Relaxed structures from a DFT study of these cases:
- tetrakis(tert-butoxo)hafnium adsorbed on a full inhibitor layer of (dimethylamino)trimethylsilane (bound by SiMe3(NMe2) → SiC5H14N* + ½ H2; 1.9 per nm²) on bare Ru(0001)
- the reaction Hf(OtBu)4 → C16H35HfO4* + H* (by C-H scission; Hf(OtBu)4 = tetrakis(tert-butoxo)hafnium) at a full inhibitor layer of (dimethylamino)trimethylsilane (bound by SiMe3(NMe2) → SiC5H14N* + ½ H2; 1.9 per nm²) on bare Ru(0001)
- the reaction [C5H14NSi]* + Hf(OtBu)4 → OtBu* + [C5H14NSi]Hf(OtBu)3* (Hf(OtBu)4 = tetrakis(tert-butoxo)hafnium) at a full inhibitor layer of (dimethylamino)trimethylsilane (bound by SiMe3(NMe2) → SiC5H14N* + ½ H2; 1.9 per nm²) on bare Ru(0001)
- the reaction Hf(OtBu)4 → Hf(OtBu)3* + OtBu* (Hf(OtBu)4 = tetrakis(tert-butoxo)hafnium) at a full inhibitor layer of (dimethylamino)trimethylsilane (bound by SiMe3(NMe2) → SiC5H14N* + ½ H2; 1.9 per nm²) on bare Ru(0001)
- tetrakis(tert-butoxo)hafnium adsorbed on a full inhibitor layer of (dimethylamino)trimethylsilane (bound by SiMe3(NMe2) → SiC5H14N* + ½ H2; 1.9 per nm²), less one molecule per cell, on bare Ru(0001)
- the reaction Hf(OtBu)4 → C16H35HfO4* + H* (by C-H scission; Hf(OtBu)4 = tetrakis(tert-butoxo)hafnium) at a full inhibitor layer of (dimethylamino)trimethylsilane (bound by SiMe3(NMe2) → SiC5H14N* + ½ H2; 1.9 per nm²), less one molecule per cell, on bare Ru(0001)
- the reaction Hf(OtBu)4 → Hf(OtBu)3* + OtBu* (Hf(OtBu)4 = tetrakis(tert-butoxo)hafnium) at a full inhibitor layer of (dimethylamino)trimethylsilane (bound by SiMe3(NMe2) → SiC5H14N* + ½ H2; 1.9 per nm²), less one molecule per cell, on bare Ru(0001)
- the reaction [C5H14NSi]* + Hf(OtBu)4 → OtBu* + [C5H14NSi]Hf(OtBu)3* (Hf(OtBu)4 = tetrakis(tert-butoxo)hafnium) at a full inhibitor layer of (dimethylamino)trimethylsilane (bound by SiMe3(NMe2) → SiC5H14N* + ½ H2; 1.9 per nm²), less one molecule per cell, on bare Ru(0001)

They can include metastable forms and reference structures, such as a clean host or a free molecule. Learned potentials proposed many of the starting structures, and made any amorphous part.

A slab (C31H78HfN3O4Ru100Si3), relaxed in r2SCAN+rVV10 with the first 50 atoms held:
220
Lattice="13.485 0 0 -6.7425 11.6784 0 0 0 32.5" pbc="T T F"
Ru 0 1.557 6
Ru 2.697 1.557 6
Ru 5.394 1.557 6
Ru 8.091 1.557 6
Ru 10.788 1.557 6
Ru -1.349 3.893 6
Ru 1.348 3.893 6
Ru 4.045 3.893 6
Ru 6.742 3.893 6
Ru 9.439 3.893 6
Ru -2.697 6.229 6
Ru 0 6.229 6
Ru 2.697 6.229 6
Ru 5.394 6.229 6
Ru 8.091 6.229 6
Ru -4.046 8.564 6
Ru -1.349 8.564 6
Ru 1.348 8.564 6
Ru 4.045 8.564 6
Ru 6.742 8.564 6
Ru -5.394 10.9 6
Ru -2.697 10.9 6
Ru 0 10.9 6
Ru 2.697 10.9 6
Ru 5.394 10.9 6
Ru 1.348 0.779 8.126
Ru 4.045 0.779 8.126
Ru 6.742 0.779 8.126
Ru 9.439 0.779 8.126
Ru 12.136 0.779 8.126
Ru 0 3.114 8.126
Ru 2.697 3.114 8.126
Ru 5.394 3.114 8.126
Ru 8.091 3.114 8.126
Ru 10.788 3.114 8.126
Ru -1.349 5.45 8.126
Ru 1.348 5.45 8.126
Ru 4.045 5.45 8.126
Ru 6.742 5.45 8.126
Ru 9.439 5.45 8.126
Ru -2.697 7.786 8.126
Ru 0 7.786 8.126
Ru 2.697 7.786 8.126
Ru 5.394 7.786 8.126
Ru 8.091 7.786 8.126
Ru -4.046 10.121 8.126
Ru -1.349 10.121 8.126
Ru 1.348 10.121 8.126
Ru 4.045 10.121 8.126
Ru 6.742 10.121 8.126
Ru 2.695 1.566 10.238
Ru 5.399 1.569 10.246
Ru 4.047 3.892 10.249
Ru -2.688 6.219 10.247
Ru -0.001 6.227 10.249
Ru -1.34 8.559 10.239
Ru 4.044 8.568 10.248
Ru 6.734 8.56 10.24
Ru 5.384 10.897 10.247
Ru 0.008 1.568 10.252
Ru 8.095 1.559 10.252
Ru 10.784 1.56 10.255
Ru -1.339 3.887 10.257
Ru 1.347 3.885 10.261
Ru 6.742 3.903 10.257
Ru 9.44 3.889 10.252
Ru 2.697 6.226 10.257
Ru 5.402 6.232 10.26
Ru 8.078 6.23 10.252
Ru -4.058 8.57 10.252
Ru 1.342 8.568 10.259
Ru -5.381 10.908 10.251
Ru -2.696 10.884 10.25
Ru 0.007 10.887 10.25
Ru 2.689 10.895 10.254
Ru 1.311 0.757 12.335
Ru 4.038 0.769 12.294
Ru 6.722 0.796 12.3
Ru 9.449 0.806 12.296
Ru 12.133 0.753 12.3
Ru 2.723 3.119 12.293
Ru 5.364 3.127 12.287
Ru 8.11 3.092 12.296
Ru 10.761 3.109 12.296
Ru 4.026 5.442 12.293
Ru -1.319 5.465 12.289
Ru 1.356 5.472 12.294
Ru 9.466 5.455 12.301
Ru -2.698 7.797 12.298
Ru -0.005 7.758 12.293
Ru 2.715 7.766 12.292
Ru 5.372 7.806 12.292
Ru 8.135 7.76 12.338
Ru -4.045 10.12 12.298
Ru 4.052 10.091 12.286
Ru 6.758 10.114 12.299
Ru -1.349 10.167 12.334
Ru 0.01 3.151 12.414
Ru 6.705 5.443 12.409
Ru 1.381 10.092 12.406
C 0.064 0.251 14.042
C -1.151 11.49 14.044
C 9.19 6.923 14.051
H 12.42 0.497 14.173
H 6.366 0.668 14.177
H 9.544 5.823 14.175
H 4.678 0.257 14.489
H -3.442 7.487 14.485
H 6.87 10.909 14.476
N 6.705 5.484 14.743
N 1.362 10.094 14.714
H 8.612 0.479 14.844
N 0.047 3.118 14.762
H 6.528 3.385 14.849
H 3.242 11.041 14.848
H 3.119 2.056 14.898
H 11.482 2.563 14.903
H 8.197 3.972 14.894
H -1.692 4.304 14.885
H 4.701 4.858 14.935
H 4.915 6.614 14.946
H -1.059 7.9 14.861
H 2.954 8.725 14.914
H 6.11 8.671 14.904
H 1.909 4.128 14.953
H 0.481 5.172 14.966
H 1.35 7.979 14.956
C 7.18 4.175 15.242
Si -0.362 10.304 15.249
C 2.22 11.19 15.218
Si 0.687 1.498 15.281
C -1.326 3.344 15.265
C 0.881 4.21 15.31
C 5.344 5.672 15.291
Si 7.796 6.834 15.283
C 1.926 8.847 15.28
C -1.169 8.665 15.635
C 2.51 1.579 15.671
C 6.824 8.377 15.678
H 2.864 0.547 15.775
H -2.241 8.854 15.757
H 7.543 9.196 15.785
H 7.159 4.139 16.34
H 2.239 11.206 16.315
H -1.345 3.363 16.363
H 0.867 4.199 16.411
H 5.36 5.653 16.391
H 1.948 8.906 16.377
H 2.671 2.088 16.628
H -0.786 8.279 16.586
H 6.299 8.263 16.632
H 8.41 1.985 16.692
H 10.147 1.678 16.784
H 6.797 0.475 16.936
H 12.326 0.854 16.876
C -0.089 1.061 16.942
H 9.236 5.512 16.878
C 8.538 6.349 16.948
C -0.36 11.145 16.932
H 9.521 3.316 17.034
C 9.328 2.257 17.213
H 0.395 0.152 17.311
H 9.095 7.208 17.334
H 3.755 7.665 17.329
H -1.399 11.208 17.272
H 1.297 7.1 17.409
H 0.064 1.839 17.696
H 7.772 6.099 17.689
H 0.189 10.545 17.666
C 3.832 7.413 18.388
H 4.098 6.357 18.477
C 1.372 6.903 18.479
H 1.533 5.831 18.617
C 9.211 1.971 18.704
H 7.083 2.347 18.795
H 4.633 8.012 18.828
O 9.04 0.572 18.874
H 0.425 7.175 18.95
O 2.232 9.089 18.965
H 11.332 1.816 19.064
C 2.515 7.701 19.103
H 8.084 3.766 19.172
H -1.593 9.612 19.155
C 7.996 2.683 19.292
H 10.69 3.459 19.259
C 10.484 2.399 19.426
H 5.11 0.459 19.457
Hf 1.977 10.717 20.007
C -1.758 9.493 20.227
H 7.908 2.458 20.36
H -2.831 9.396 20.405
C 4.922 0.31 20.522
H 10.383 2.229 20.5
C 2.635 7.365 20.588
H -1.27 8.571 20.551
H 3.843 0.298 20.689
H 2.842 6.304 20.739
O 0.205 10.753 20.727
H 3.441 7.945 21.041
C -1.184 10.683 20.99
H 5.351 1.153 21.068
H 1.7 7.607 21.104
O 3.184 10.768 21.5
H 5.546 11.676 22.154
H 11.109 1.288 22.427
C -1.372 10.498 22.492
H -2.433 10.437 22.745
C 11.482 0.336 22.807
H 4.949 9.283 22.767
H -0.885 9.579 22.822
C 3.618 10.982 22.831
H -0.933 11.338 23.034
H 8.802 0.746 23.232
H 3.329 8.911 23.38
C 4.129 9.654 23.383
H 1.623 10.755 23.627
C 2.434 11.486 23.65
H 11.886 0.498 23.808
H 4.489 9.773 24.407
H 2.72 11.66 24.689
